Computed values

Crystal, Symmetry, Theory, Mean electron effective mass [electron masses]
BaSr3Ti4O12, "I4mm, tetragonal", "HSE06 with spin-orbit coupling where it matters, over all directions", 0.64